HSE06 predicts that intermetallic RuNiZn2 (#123) (remark: without LO-TO splitting) has a highest optical phonon frequency at Γ of 242 cm^-1.
r2SCAN gives lanthanum rhodium phosphide (LaRhP) (#109) (remark: without LO-TO splitting) a highest optical phonon frequency at Γ of 316 cm^-1.
SevenNet-0 (machine-learned potential) gives NbS (P-6m2) (-1% biaxial strain in the (10-10) plane) a lowest ω_opt(Γ) (< 0 if imaginary) of 219.5 cm^-1.
LDA gives wolframite-type MgMoO4 (P2/c) an electron effective mass of 1.64 m₀.
r2SCAN predicts that CsAuMgTe2 (Cmme) (+3% biaxial strain in the (010) plane) has a volume of 37.7 Å^3/atom.
LDA gives Cs2KAt3 (#164) a calculated Eg of 3.01 eV.
r2SCAN gives BaGaPO (#156) a calculated smallest valence-to-conduction band gap at the same k-point of 2.033 eV.
rSCAN predicts that Na2MnSnI6 (R3) has a net magnetization of 0.50 Bohr magnetons per atom.
PET-OMat-S (machine-learned potential) gives CsK2Cu3As2 (R-3m) (at 2 GPa) a volume of 24.9 Å^3/atom.
SevenNet-l3i5+D3(BJ) (machine-learned potential) predicts that Zn2HfSiO6 (#146) has a bulk modulus K of 218 GPa.
HSE06+D3(BJ) predicts that AlGa3O4F4 (#156) has a volume of 11.2 Å^3/atom.
PET-OMat-S (machine-learned potential) gives Al6PAs2Sb3 (#156) ((0001)-plane biaxial strain: -1.5%) a Tr(κL)/3 at 300 K of 16.63 W m⁻¹ K⁻¹, a lattice thermal conductivity κ⊥ (normal to c) at 300 K of 19.41 W m⁻¹ K⁻¹, a lattice thermal conductivity κL along c at 300 K of 11.08 W m⁻¹ K⁻¹ and an average lattice thermal conductivity of the isotopically pure crystal at 300 K of 16.80 W m⁻¹ K⁻¹.
HSE06 predicts that KRbLaYTe4 (#10) ((001)-plane biaxial strain: +0.8%) has a calculated Eg of 2.18 eV.
r2SCAN+rVV10 predicts that CoRuPd4Al6 (I4/mmm) has a density of states N(E) averaged over approximately EF ± 0.4 eV of 0.300 states/eV per atom.
HSE06 gives TiSi2C3 (#156) (keeping the TaSi2C3 lattice) (remark: without LO-TO splitting) a highest optical phonon frequency at Γ of 801 cm^-1.
HSE06 gives intermetallic LiHfPtAl (#216) a bulk modulus K of 150 GPa.
QSGW predicts that ScInGaN3 (P3m1) (at 6 GPa) has a calculated Eg of 3.30 eV.
PBEsol gives strontium aluminum sulfide (SrAl4S7) (#15) (uniaxial strain ε = +2% along [010]) a lowest ω_opt(Γ) (< 0 if imaginary) of 20.05 cm^-1, an average electronic part of the relative permittivity of 4.616 and a long-wavelength refractive index n∞ averaged over polarisation directions of 2.149.
PET-OMat-S (machine-learned potential) gives Al3BN4 (#215) ((110) in-plane biaxial strain of +1%, no out-of-plane cell relaxation) an elastic strain energy of 3.332 meV/atom and a mean biaxial stress (tension positive) of 5.476 GPa.
HSE06 gives iridium silicide (Ir2Si) (#189) a lowest ω_opt(Γ) (< 0 if imaginary) of -63.87 cm^-1.
HSE06 gives HfSiO4 (#141) (at a pressure of 20 GPa) a calculated Eg of 7.17 eV. Experiment gives HfSiO4 (amorphous) at ambient pressure a band gap of 6.0 eV.
r2SCAN+D3(BJ) predicts that titanium vanadium bromide (TiVBr6) (#162) (keeping the HfVBr6 lattice) has a calculated Eg of 0.69 eV.
r2SCAN predicts that magnesium mercury tungsten nitride (MgHg2WN4) (#121) has a harmonic mean of the directional hole effective masses of 3.075 m₀.
PBEsol predicts that intermetallic LaInAl (#194) has an elastic constant C44 of 61.19 GPa, a Drude plasma energy ħω_p averaged over directions of 3.897 eV, an in-plane Drude plasma frequency of 3.386 eV, a directionally averaged resistivity–mean free path product of 17.07 10⁻¹⁶ Ω m², a ρλ figure of merit for basal-plane transport of 21.25 10⁻¹⁶ Ω m² and an out-of-plane (c-axis) ρλ product of 12.25 10⁻¹⁶ Ω m².